{"formula": "InMe3 adsorbed on hydroxylated monoclinic HfO2(-111), with 2.3 terminal OH and 2.3 bridging OH per nm²", "case": "molecularly adsorbed at 0.76 per nm²", "xc": "rev-vdW-DF2//r²SCAN+rVV10", "remark": "not checked against measurements", "adsorption energy E_ads (negative = exothermic) [eV]": -0.96}
{"formula": "clean (110) surface of RuAl", "case": "intact adsorbed SiMeCl3, adsorbate coverage of 1.00 per nm²", "xc": "r²SCAN on r²SCAN+rVV10 geometries", "remark": "at best metastable, as a reacted form is lower", "work function (WF) of the surface with the adsorbed species [eV]": 4.03}
{"formula": "gaseous tetrakis(trifluorophosphine)nickel (Ni(PF3)4)", "case": "F atom (bonded to P; one of 12 alike), molecule in vacuo", "xc": "r²SCAN ΔSCF on r²SCAN+rVV10 geometries", "remark": "its lab check passed, but lacked some of these elements", "F 1s BE (vs. E_vac, one-point calibration to experiment) [eV]": 693.92, "chemical shift ΔEb of the fluorine 1s binding energy relative to fluorine bonded to hydrogen in HF vapour [eV]": -0.39, "F 1s XPS shift due to initial-state effects, relative to H-bound F in HF vapor [eV]": 1.70, "screening term in ΔEB(F 1s) relative to H-bound F in HF(g) [eV]": -2.09}
{"formula": "Hf0.5Zr0.5O2 in the tetragonal P42/nmc structure with Er replacing 6.25% of the cations, charge-balanced by vacancies on 1.56% of the O sites", "case": "epitaxial constraint: polar phase (001), biaxial strain -2%, orientation of lowest energy for this phase, 1 SQS, Hf15Zr15Er2O63", "xc": "LDA", "remark": "not checked against measurements; 4f levels left out", "calculated Eg (counting any defect levels) [eV]": 4.0}